DFT results

Within PBE+D3, a (11-20) slab of Al2AsBi (R3m) (6.3 Å thick) (remark: doubtful: it includes the strain energy of another functional's geometry) is found to have a specific surface energy of 0.65 J/m2.
A two-dimensional structure of ordered In0.5Ga0.5S (R3m) (4-layer slab) was studied in HSE06@PBE (remark: doubtful), where its E_vac − E_CBM equals 4.98 eV.